fluorinated monoclinic HfO2(001), with 7.6 bridging F per nm², then modified (O replaced by 2 F: 5.7 per nm²), recoil ejection of F from the surface, kick along the outward normal to the F atom, which has 3 F-Hf bonds to the surface and lies 2.37 Å below the highest atom, 1.06 nm² cell at 0 K, one trajectory after a recoil of 16.62 eV by r²SCAN molecular dynamics -> rise of the F (at 44.93 fs) 3.56 Å, rise of the F (at 55.16 fs) 4.01 Å, rise of the F (at 67.64 fs) 4.52 Å